DFT results

alpha-quartz GeO2, nitrogen substituting for oxygen adjacent to yttrium substituting for germanium, charge 0, spin 1, about C1 symmetry, nucleus: Y with 5 O at 2.04 to 2.84 Å and 1 N at 2.56 Å, part of the defect, 2.56 Å from the atom with the most spin
functional: HSE06 hybrid DFT
remark: the isotropic part lacks core polarization
isotropic ⁸⁹Y hyperfine coupling a: 0.85 MHz
axial ⁸⁹Y hyperfine coupling b (A∥ = a + 2b): -0.24 MHz

cubic Y2O3 in Ia-3, no. 206, nitrogen substituting for oxygen adjacent to a vacant yttrium site, charge -3, spin 1/2, on the Y site with 6 O at a mean 2.28 Å, about C1 symmetry, nucleus: Y with 5 O at 2.12 to 2.40 Å and 1 N at 2.31 Å, 2.31 Å from the atom with the most spin
functional: HSE06 hybrid DFT
remark: the isotropic part lacks core polarization
isotropic ⁸⁹Y hyperfine coupling a: -0.28 MHz
axial ⁸⁹Y hyperfine coupling b (A∥ = a + 2b): -1.75 MHz

baddeleyite-type HfO2, tantalum substituting for hafnium adjacent to yttrium substituting for hafnium, charge -1, spin 1/2, about C1 symmetry, nucleus: Y with 7 O at 2.17 to 2.36 Å, part of the defect, 3.31 Å from the atom with the most spin
functional: DD-PBE0 on HSE06 geometries
remark: hardly checked against measurements for such a metal; the isotropic part lacks core polarization
isotropic ⁸⁹Y hyperfine coupling a: -1.23 MHz
axial ⁸⁹Y hyperfine coupling b (A∥ = a + 2b): -0.15 MHz

hexagonal La2O3 in P-3m1, Y on La's site next to interstitial H, charge 0, spin 1/2, about Cs symmetry, nucleus: Y with 7 O at 2.24 to 2.74 Å, part of the defect, 4.8 Å from the atom with the most spin
functional: r2SCAN on HSE06 geometries
remark: this charge is never the stable one; the isotropic part lacks core polarization
isotropic ⁸⁹Y hyperfine coupling a: -3.87 MHz
axial ⁸⁹Y hyperfine coupling b (A∥ = a + 2b): -0.45 MHz

HfZrO4 in Pc, no. 7, tantalum substituting for hafnium adjacent to yttrium substituting for hafnium, polar orthorhombic phase, Hf and Zr in alternate (001) planes, charge +1, spin 1/2, about C1 symmetry, nucleus: Y with 7 O at 2.15 to 2.42 Å, part of the defect, 4.64 Å from the atom with the most spin
functional: PBEsol on HSE06 geometries
remark: a lower, rearranged state exists; the isotropic part lacks core polarization
isotropic ⁸⁹Y hyperfine coupling a: -1.40 MHz
axial ⁸⁹Y hyperfine coupling b (A∥ = a + 2b): -1.64 MHz

w-AlN, yttrium substituting for aluminum adjacent to a vacant nitrogen site, charge 0, spin 1/2, about Cs symmetry, nucleus: Y with 4 N at 2.16 to 2.85 Å, part of the defect and with the most spin
functional: r2SCAN on HSE06 geometries
remark: hardly checked against measurements for such a metal; the orbital term is left out, and may be large; the isotropic part lacks core polarization
isotropic ⁸⁹Y hyperfine coupling a: -9.22 MHz
axial ⁸⁹Y hyperfine coupling b (A∥ = a + 2b): -6.31 MHz

α-Al2O3 in R-3c, no. 167, yttrium substituting for aluminum adjacent to yttrium substituting for aluminum, charge +2, spin 1, about C1 symmetry, nucleus: Y with 9 O at 2.04 to 2.91 Å, part of the defect, 6.14 Å from the atom with the most spin
functional: HSE06 hybrid DFT
remark: the isotropic part lacks core polarization
isotropic ⁸⁹Y hyperfine coupling a: 3.54 MHz
axial ⁸⁹Y hyperfine coupling b (A∥ = a + 2b): -0.48 MHz